Calculated properties

According to r2SCAN, InGa2Al2Sb5 (indium gallium aluminum antimonide) (I-4m2, tetragonal) has a mass density of 5.024 g/cm^3, a ⟨dNN⟩ of 2.686 Å, an a of 4.409 Å, a unit cell dimension c of 31.19 Å and a mean bond length between the Sb site and its 4 nearest neighbours of 2.701 Å.
At the r2SCAN level, AsGa2Al2N5 (R3m, rhombohedral) shows a V/N of 12 Å3/atom.
At the PBEsol+D3(BJ) level, Au3La3SbAs2H3 (R3, rhombohedral) shows a calculated Eg (direct) of 0.467 eV.
At the r2SCAN level, Ga2In2P3Sb (Cmm2, orthorhombic) shows a lowest optical-branch frequency at the BZ center (negative for an imaginary mode) of 62.08 1/cm, a mean κ_lat (T = 300 K) of 21.16 W/m-K and a direction-averaged lattice contribution to the thermal conductivity at 300 K with every element isotopically pure of 21.52 W/m-K.